formula & case & method & remark & mean electronic dielectric constant \\
\hline
o-HfO2 (Pca2_1) anion-doped with Se on 6.25% of the anion sublattice & stress-free, Hf32O60Se4 cell & hybrid DFT (HSE06) & not checked against measurements & 4.94 \\
tetragonal P42/nmc ZrO2 with Sr and Nb substituting 3.12% and 6.25% of the cations, respectively & stress-free, one quasi-random Zr29Nb2SrO64 cell & DFT (LDA) & not checked against measurements & 5.61 \\
tetragonal (P42/nmc) Hf0.25Zr0.75O2 with Si on 6.25% of the cation sites & stress-free, one quasi-random Zr23Hf7Si2O64 cell & DFT (r2SCAN) & not checked against measurements; the tetragonal cell is distorted, and is tetragonal only on average & 4.86 \\
tetragonal (P42/nmc) ZrO2 with Sc on 12.5% of the cation sites and compensating vacancies on 3.12% of the O sites & clamped to the polar phase's (111) plane at -2% biaxial strain, in its own lowest orientation, one quasi-random Zr28Sc4O62 cell & DFT (PBEsol) & not checked against measurements & 5.44 \\
tetragonal P42/nmc ZrO2 with Al and V substituting 3.12% and 3.12% of the cations, respectively & stress-free, one quasi-random Zr30AlVO64 cell & DFT (LDA) & not checked against measurements & 5.60 \\
polar o-Hf0.75Zr0.25O2 with 6.25% of the cations replaced by Si & stress-free, one quasi-random Hf23Zr7Si2O64 cell & hybrid DFT (HSE06) & not checked against measurements & 4.39 \\
P21/c monoclinic Hf0.5Zr0.5O2 with cation-site Sc (3.12%) and anion-site F (1.56%) & stress-free, one quasi-random Zr16Hf15ScO63F cell & DFT (r2SCAN) & not checked against measurements & 4.67 \\
tetragonal P42/nmc ZrO2 with Ca and W substituting 3.12% and 3.12% of the cations, respectively & stress-free, one quasi-random Zr30CaWO64 cell & DFT (r2SCAN) & not checked against measurements & 5.04 \\
charge-compensated K-doped tetragonal Hf0.5Zr0.5O2 (P42/nmc) with K on 6.25% of cation sites and vacancies on 4.69% of O sites & stress-free, one quasi-random Hf15Zr15K2O61 cell & DFT (r2SCAN) & not checked against measurements; the tetragonal cell is distorted, and is tetragonal only on average & 4.71 \\
Y/Mo co-substituted Pca2₁ HfO2 (Y on 12.5% of cation sites, Mo on 6.25% of cation sites) & stress-free, one quasi-random Hf26Y4Mo2O64 cell & hybrid DFT (HSE06) & not checked against measurements & 4.47 \\
monoclinic (P21/c) Hf0.5Zr0.5O2 with Sc on 12.5% of the cation sites and Mo on 6.25% of the cation sites & stress-free, one quasi-random Hf13Zr13Sc4Mo2O64 cell & DFT (r2SCAN) & not checked against measurements & 4.93 \\
tetragonal P42/nmc ZrO2 with Sc and W substituting 12.5% and 6.25% of the cations, respectively & stress-free, one quasi-random Zr26Sc4W2O64 cell & r²SCAN+rVV10 & not checked against measurements & 5.11 \\
tetragonal (P42/nmc) Hf0.5Zr0.5O2 with N on 3.12% of the anion sites and compensating vacancies on 1.56% of the O sites & clamped to the polar phase's (111) plane at 0% biaxial strain, in its own lowest orientation, one quasi-random Hf16Zr16O61N2 cell & DFT (r2SCAN) & not checked against measurements; the tetragonal cell is distorted, and is tetragonal only on average & 4.98 \\
Ca-W co-doped m-HfO2 (P21/c), 6.25 cat% Ca and 6.25 cat% W & stress-free, one quasi-random Hf28Ca2W2O64 cell & DFT (LDA) & not checked against measurements & 5.13 \\
Pca2₁ Hf0.25Zr0.75O2 with 6.25% Ga on cation sites, compensated by vacancies on 1.56% of O sites & stress-free, one quasi-random Zr23Hf7Ga2O63 cell & DFT (PBEsol) & not checked against measurements & 5.36 \\
tetragonal (P42/nmc) Hf0.5Zr0.5O2 doped with Mg on 3.12% of the cation sites, with compensating vacancies on 1.56% and uncompensated vacancies on 1.56% of the O sites & stress-free, one quasi-random Zr16Hf15MgO62 cell & DFT (PBEsol) & not checked against measurements; the cell is held, and may deform if free & 5.53 \\
charge-compensated Eu-doped tetragonal HfO2 (P42/nmc) with Eu on 18.8% of cation sites and vacancies on 4.69% of O sites & stress-free, one quasi-random Hf26Eu6O61 cell & DFT (LDA) & not checked against measurements; the tetragonal cell is distorted, and is tetragonal only on average; nearer to cubic than to tetragonal & 5.03 \\
tetragonal (P42/nmc) Hf0.5Zr0.5O2 with Ga on 3.12% of the cation sites and P on 3.12% of the cation sites & stress-free, one quasi-random Hf15Zr15GaPO64 cell & DFT (PBEsol) & not checked against measurements; the tetragonal cell is distorted, and is tetragonal only on average & 5.26 \\
Y-W co-doped m-HfO2 (P21/c), 6.25 cat% Y and 3.12 cat% W & stress-free, one quasi-random Hf29Y2WO64 cell & r²SCAN+rVV10 & not checked against measurements & 4.63 \\
C-doped m-ZrO2 (P21/c), 1.56% of anion sites substituted, with 1.56% compensating O vacancies & stress-free, Zr32CO62 cell & r²SCAN+rVV10 & not checked against measurements & 5.00 \\
tetragonal (P42/nmc) ZrO2 with Sc on 6.25% of the cation sites and Cl on 3.12% of the anion sites & stress-free, one quasi-random Zr30Sc2O62Cl2 cell & hybrid DFT (HSE06) & not checked against measurements; the tetragonal cell is distorted, and is tetragonal only on average & 4.65 \\
Mg-Mo co-doped m-HfO2 (P21/c), 6.25 cat% Mg and 6.25 cat% Mo & stress-free, one quasi-random Hf28Mg2Mo2O64 cell & DFT (LDA) & not checked against measurements & 5.26 \\
monoclinic (P21/c) HfO2 with Sc on 6.25% of the cation sites and V on 6.25% of the cation sites & stress-free, one quasi-random Hf28Sc2V2O64 cell & DFT (PBEsol) & not checked against measurements & 5.32 \\
tetragonal (P42/nmc) HfO2 with La on 12.5% of the cation sites and compensating vacancies on 3.12% of the O sites, with the dopants filling adjacent cation planes in turn, normal to the polar phase's b axis & stress-free, Hf28La4O62 cell & DFT (LDA) & not checked against measurements; the tetragonal cell is distorted, and is tetragonal only on average & 5.14 \\
P21/c-phase Hf0.5Zr0.5O2 with 6.25% of cation sites Gd, 3.12% of cation sites Ti and 1.56% of O sites vacant to compensate charge & stress-free, one quasi-random Zr15Hf14Gd2TiO63 cell & r²SCAN+rVV10 & not checked against measurements & 4.72 \\
Ba/Nb co-substituted Pca2₁ ZrO2 (Ba on 6.25% of cation sites, Nb on 12.5% of cation sites) & stress-free, one quasi-random Zr26Nb4Ba2O64 cell & DFT (PBEsol) & not checked against measurements & 5.72 \\
polar orthorhombic (Pca21) HfO2 with Al on 6.25% of the cation sites and W on 3.12% of the cation sites & stress-free, one quasi-random Hf29Al2WO64 cell & r²SCAN+rVV10 & not checked against measurements & 4.74 \\
Al- and H-doped o-ZrO2 (Pca2₁), Al on 6.25% of cation sites and H on 3.12% of anion sites & stress-free, one quasi-random Zr30Al2O62H2 cell & DFT (r2SCAN) & not checked against measurements & 4.97 \\
Pca2₁ Hf0.25Zr0.75O2 with 6.25% La on cation sites, compensated by vacancies on 1.56% of O sites & stress-free, one quasi-random Zr23Hf7La2O63 cell & hybrid DFT (HSE06) & not checked against measurements & 4.58 \\
La-P co-doped m-Hf0.5Zr0.5O2 (P21/c), 9.38 cat% La and 9.38 cat% P & stress-free, one quasi-random Hf13Zr13La3P3O64 cell & hybrid DFT (HSE06) & not checked against measurements & 4.15 \\
tetragonal P42/nmc ZrO2 with Ca and Ta substituting 6.25% and 12.5% of the cations, respectively & stress-free, one quasi-random Zr26Ta4Ca2O64 cell & DFT (PBEsol) & not checked against measurements; the cell is held, and may deform if free & 5.57 \\
P21/c-phase HfO2 with 3.12% of cation sites Al, 3.12% of cation sites Y and 1.56% of O sites vacant to compensate charge & stress-free, one quasi-random Hf30AlYO63 cell & r²SCAN+rVV10 & not checked against measurements & 4.51 \\